DFT results

At the SevenNet-0+D3(BJ) (machine-learned potential) level, Cu2GaAlO4 in P-3m1 shows an energy of formation of -1.75 eV/atom.
According to PBE+U, BCoO4Pb in Pnma, No. 62 has an energy of formation of -1.93 eV/atom.